SrH₂ (strontium hydride) in I4/mmm, no. 139, temperature: 300, doping: 20 by a relaxation time of 10 fs in r2SCAN with spin-orbit coupling → (S²σ)_max for electron doping (CRTA, τ = 10 fs, T = 300 K) 21.2 μW/(cm K²), p-type power factor maximised over carrier concentration at room temperature for a 10 fs scattering time 3.2 μW/(cm K²)